DFT results

At the DFT-PBEsol level, monoclinic Zr₄CN₃ (space group Pm) shows an elastic-constant Debye temperature TD of 360.9 K.